When a near-interface O vacancy with N incorporated in an amorphous Al2O3/bixbyite In2O3(001) stack (1.9 Å into the amorphous Al2O3 from interface 1) is calculated with DFT-r2SCAN (remark: one site in one model; one charge is only metastable; the glass itself may hold the carrier; the same calculation in HSE06 missed its lab check), the ε(0/-1) − E_VBM of bixbyite In2O3 is 2.24 eV.